First-principles data

According to r²SCAN, zinc-blende ZnSe (-1% (110) biaxial strain) has a directionally averaged lattice thermal conductivity κL at 300 K of 20.95 W/(m·K) and an average κL at 300 K (isotopically pure) of 22.21 W/(m·K). Measurements on unstrained ZnSe (F-43m) find a thermal conductivity of 18 W/(m K) (300 K, CVD material).
At the r²SCAN level, LiRhSe2 [No. 164] shows a directionally averaged lattice thermal conductivity κL at 300 K of 8.680 W/(m·K), a phonon thermal conductivity κph in the plane normal to c at 300 K of 12.07 W/(m·K), a κL,c(300 K) of 1.889 W/(m·K) and an average κL at 300 K (isotopically pure) of 9.070 W/(m·K).
At the GGA-PBEsol level, Y2TaVO8 [No. 119] shows a directionally averaged lattice thermal conductivity κL at 300 K of 3.434 W/(m·K), a phonon thermal conductivity κph in the plane normal to c at 300 K of 3.204 W/(m·K), a κL,c(300 K) of 3.895 W/(m·K) and an average κL at 300 K (isotopically pure) of 3.436 W/(m·K).
According to PET-OMAD-S+D3(BJ) (machine-learned potential), Li3As [No. 223] has a directionally averaged lattice thermal conductivity κL at 300 K of 12.08 W/(m·K) and an average κL at 300 K (isotopically pure) of 12.84 W/(m·K).